First-principles data

Mo₂TaZrGe₂ (No. 99) | HSE06 | calculated bandgap: 0.00 eV
CdZn₅MgO₇ (No. 8) | PBEsol | calculated bandgap: 0.62 eV
Ga₂PtPdCa (No. 119), at the lattice parameters of CaPdCuGa₂ | PBEsol+DMFT | calculated bandgap: 0.00 eV
LaNbO4 (I41/a) | PBEsol | ΔEf: -3.22 eV per atom